First-principles data

Compound & Space group & Method & Atomic volume [A^3/atom] \\
\hline
HfZr3Pd2 & P4mm & r²SCAN+D3(BJ)-ATM & 19.7 \\
Y3Ru2In & P4/mmm, No. 123 & BEEF-vdW & 22.4 \\
In2SnTe3S2 & P1 & r2SCAN & 37.3 \\
NiCoO2 & R-3m, No. 166 & optB88-vdW & 9.7 \\